SrSeS (Cmcm), using the BaSeS cell parameters by HSE06+D3 => mean distance to the nearest neighbour 2.576 Å, mean distance from the Sr site to its 9 nearest neighbours 3.281 Å
CaAgI5Br (P1), on the lattice of SrAgI5Br by PBEsol => mean distance to the nearest neighbour 2.784 Å, mean distance from the Ca site to its 8 nearest neighbours 3.405 Å
In5AsSb4 (R3m), on the lattice of Ga5AsSb4 by r2SCAN => mean distance to the nearest neighbour 2.602 Å, mean distance from the In site to its 4 nearest neighbours 2.620 Å
La₈AgAuAl₂ (I4/mmm), shear strain of +4.5% between the [100] and [001] directions by r2SCAN => mean distance to the nearest neighbour 3.202 Å, shortest distance from Ag to its first shell of neighbours 3.211 Å, longest distance from Ag to its first shell of neighbours 3.328 Å
InSbSeTe2 (C2/m), +3% uniaxial strain along [010], other dimensions held by rVV10 => mean distance to the nearest neighbour 2.906 Å, shortest distance from Se to its first shell of neighbours 2.838 Å, longest distance from Se to its first shell of neighbours 3.304 Å
GeSi3 (C2/m), on the lattice of SnSi3 by r2SCAN => mean distance to the nearest neighbour 2.458 Å, mean distance from the Ge site to its 4 nearest neighbours 2.505 Å
copper thiophosphate (Pmn2₁), under biaxial strain of +1.6% in the (001) plane, other dimensions fixed by r2SCAN => mean distance to the nearest neighbour 2.171 Å, shortest distance from S to its first shell of neighbours 2.093 Å, longest distance from S to its first shell of neighbours 2.363 Å
C₂Br₄S₂ (P2₁/c), using the C₂Cl₄S₂ cell parameters by rVV10 => mean distance to the nearest neighbour 1.899 Å, mean distance from the Br site to its first shell of neighbours 1.978 Å
TiZnIn₂ (P4/mmm), using the ScZnIn₂ cell parameters by r2SCAN => mean distance to the nearest neighbour 3.052 Å, mean distance from the Ti site to its 12 nearest neighbours 3.060 Å
M-type lutetium tantalate, under biaxial strain of -2.4% in the (001) plane, other dimensions fixed by r2SCAN => mean distance to the nearest neighbour 1.943 Å, shortest distance from O to its first shell of neighbours 1.852 Å, longest distance from O to its first shell of neighbours 1.944 Å
L12 MnNi₃ (Pm-3m), +2% uniaxial deformation along [110], cell otherwise fixed by r2SCAN => mean distance to the nearest neighbour 2.509 Å, shortest distance from Mn to its first shell of neighbours 2.509 Å, longest distance from Mn to its first shell of neighbours 2.559 Å
InCu₂Sn₄ (R-3m), under biaxial strain of +2% in the (11-20) plane, other dimensions fixed by r2SCAN => mean distance to the nearest neighbour 2.779 Å, shortest distance from In to its first shell of neighbours 2.856 Å, longest distance from In to its first shell of neighbours 3.184 Å
Zr₃AlC (Pm-3m), using the Ti₃AlC cell parameters by r2SCAN => mean distance to the nearest neighbour 2.256 Å, mean distance from the Zr site to its 2 nearest neighbours 2.084 Å
L12 Au₃Li, using the Au₃Cu cell parameters by r2SCAN => mean distance to the nearest neighbour 2.836 Å, mean distance from the Li site to its 12 nearest neighbours 2.836 Å
tricopper silicide (Pm-3m), using the Ni₃Si cell parameters by r2SCAN => mean distance to the nearest neighbour 2.450 Å, mean distance from the Cu site to its 12 nearest neighbours 2.450 Å
SnGe (Cmcm), using the AlGe cell parameters by r2SCAN => mean distance to the nearest neighbour 2.815 Å, mean distance from the Sn site to its 4 nearest neighbours 2.892 Å
Sr₃Lu₂O₅Te (P4/mmm), using the Sr₃Sc₂O₅Te cell parameters by HSE06 => mean distance to the nearest neighbour 2.358 Å, mean distance from the Lu site to its 5 nearest neighbours 2.085 Å
Pt₂B (P6₃/mmc), shear strain of +3.38% between the [0001] and [11-20] directions by r2SCAN => mean distance to the nearest neighbour 2.170 Å, shortest distance from Pt to its first shell of neighbours 2.170 Å, longest distance from Pt to its first shell of neighbours 2.200 Å
Hf₂TiMnAl₃ (P6mm), +2% uniaxial deformation along [11-20], cell otherwise fixed by r2SCAN (remark: doubtful) => mean distance to the nearest neighbour 2.675 Å, shortest distance from Hf to its first shell of neighbours 2.963 Å, longest distance from Hf to its first shell of neighbours 3.326 Å
BaZnCu (P-6m2), using the BaAuCu cell parameters by r2SCAN => mean distance to the nearest neighbour 2.901 Å, mean distance from the Zn site to its 3 nearest neighbours 2.636 Å
NiCu₂In₄ (R-3m), using the NiAu₂In₄ cell parameters by r2SCAN => mean distance to the nearest neighbour 2.640 Å, mean distance from the Cu site to its 8 nearest neighbours 2.806 Å
BaSrCa2Li (P4/mmm), on the lattice of BaSrCa2Cu by r2SCAN => mean distance to the nearest neighbour 3.213 Å, mean distance from the Li site to its 6 nearest neighbours 2.979 Å
SiB (R3m), using the AlB cell parameters by r2SCAN => mean distance to the nearest neighbour 1.968 Å, mean distance from the Si site to its first shell of neighbours 2.330 Å
K3LuBrCl5 (P1), on the lattice of Rb3LuBrCl5 by r2SCAN => mean distance to the nearest neighbour 2.805 Å, mean distance from the K site to its first shell of neighbours 3.337 Å
silica (C2), under biaxial strain of -2.4% in the (010) plane, other dimensions fixed by HSE06 => mean distance to the nearest neighbour 1.606 Å, shortest distance from Si to its first shell of neighbours 1.602 Å, longest distance from Si to its first shell of neighbours 1.612 Å
Ba₂LaNbO₆ (R-3), under biaxial strain of +1.6% in the (0001) plane, other dimensions fixed by r2SCAN => mean distance to the nearest neighbour 2.209 Å, shortest distance from Nb to its first shell of neighbours 2.019 Å, longest distance from Nb to its first shell of neighbours 2.019 Å
VWS4 (Amm2), on the lattice of NbWS4 by r²SCAN+D3(BJ) => mean distance to the nearest neighbour 2.397 Å, mean distance from the V site to its 6 nearest neighbours 2.377 Å
LiO₈ (C2), biaxial ε_∥ = -2.4%, (001) plane by r2SCAN (remark: doubtful) => mean distance to the nearest neighbour 1.318 Å, shortest distance from O to its first shell of neighbours 1.206 Å, longest distance from O to its first shell of neighbours 1.232 Å
In₂PAs (P3m1), using the In₂PSb cell parameters by r2SCAN => mean distance to the nearest neighbour 2.685 Å, mean distance from the As site to its 4 nearest neighbours 2.725 Å
RbNa₂AgO₂ (Pnnm), using the RbNa₂AuO₂ cell parameters by HSE06 => mean distance to the nearest neighbour 2.263 Å, mean distance from the Ag site to its 2 nearest neighbours 2.020 Å
AlPd₂Ga (Cmcm), using the MgPd₂Ga cell parameters by r2SCAN => mean distance to the nearest neighbour 2.666 Å, mean distance from the Al site to its 14 nearest neighbours 2.861 Å
Mg₄Cu₃Ga (P4/mmm), using the Mg₄Au₃Ga cell parameters by r2SCAN => mean distance to the nearest neighbour 2.823 Å, mean distance from the Cu site to its 8 nearest neighbours 2.805 Å